Simulation summary

1. cubic LiNaTe [F4̄3m]: HSE06 hybrid DFT theoretical min. direct gap 3.33 eV
2. tetragonal AsBa₂O [I4/m]: evGW0 from r2SCAN minimum vertical QP gap in eigenvalue-only self-consistent GW with fixed W (evGW0) 2.27 eV
3. rhombohedral ordered BeIn₀.₇₅Al₁.₂₅S₄ [R3̄m]: r2SCAN meta-GGA magnetization M 0.00 μB/atom
4. trigonal C₃Cl₂TaTi₃ [P3m1]: r2SCAN+rVV10 volume per atom 13.2 Å³ per atom